First-principles data

r2SCAN+U gives Mo2(PO4)3 [P-1] a hole mass 7° off the (010) normal of 28 m_0. r2SCAN+rVV10 predicts that PbAmI4 [#12] has an effective mass of holes in the b direction of 1.0 m_0 and an effective mass of holes in a direction inclined at 29° to [101] of 17 m_0. DFT-r2SCAN gives CsAlH5As3O12 [#9] a mh* along a of 1.8 m_0. DFT-r2SCAN predicts that Ac2AgPuO8 [#2] has an effective mass of holes in a direction inclined at 19° to [1−10] of 2.7 m_0, an effective mass of holes in a direction inclined at 11° to [101] of 8.4 m_0 and an effective mass of holes in a direction inclined at 25° to [110] of 14 m_0. r2SCAN+rVV10 gives LiCa2InCl6 [#146] an ab-plane hole mass of 8.6 m_0 and an effective mass of holes in the c direction of 2.3 m_0. DFT-r2SCAN gives Ba2SrBi6Ta6O27 [#71] an effective mass of holes in the b direction of 1.8 m_0 and a mh* along a of 3.3 m_0. r2SCAN+rVV10 gives BaLaAgTe2S [#63] a mh* along a of 0.56 m_0, an effective mass of holes in the b direction of 0.73 m_0 and an effective mass of holes in the c direction of 2.3 m_0. r2SCAN+rVV10 predicts that C15H12O2S [#2] has a valence-band hole effective mass at an angle of 6° to a of 1.8 m_0, a hole mass 8° off the (010) normal of 15 m_0 and an effective mass of holes in a direction inclined at 22° to [101] of 24 m_0. r2SCAN+rVV10 predicts that Tl2InP2S7 [#12] has an effective mass of holes in the b direction of 1.9 m_0, a valence-band hole effective mass at an angle of 3° to a of 2.6 m_0 and a hole effective mass at 3° from the normal to the ab plane of 3.4 m_0. DFT-r2SCAN predicts that hexagonal WSi2 has an ab-plane hole mass of 0.54 m_0 and an effective mass of holes in the c direction of 0.40 m_0. r2SCAN+U gives NiSO4 [Pnma] a mh* along a of 2.3 m_0, an effective mass of holes in the b direction of 3.0 m_0 and an effective mass of holes in the c direction of 9.9 m_0. r2SCAN+rVV10 predicts that C13H6F5NO2 [P-1] has an effective mass of holes in a direction inclined at 9° to [110] of 7.5 m_0, an effective mass of holes in a direction inclined at 23° to [101] of 21 m_0 and an effective mass of holes in a direction inclined at 24° to [10−1] of 37 m_0. DFT-r2SCAN predicts that La4Bi2O9 [#1] has an effective mass of holes in a direction inclined at 6° to [1−10] of 1.8 m_0 and an effective mass of holes in a direction inclined at 5° to [110] of 5.2 m_0. DFT-r2SCAN gives Rb3AgBe2F8 [#164] an ab-plane hole mass of 41 m_0. DFT-r2SCAN gives Sr2P7Br [#11] an effective mass of holes in the b direction of 0.23 m_0, a mh* along a of 10 m_0 and an out-of-plane hole effective mass (⊥ ab) of 17 m_0. r2SCAN+rVV10 predicts that NbSeSBr2 [#2] has a hole mass 3° off the c-axis of 1.2 m_0, a valence-band hole effective mass at an angle of 23° to a of 4.5 m_0 and a hole mass 8° off the (010) normal of 7.5 m_0.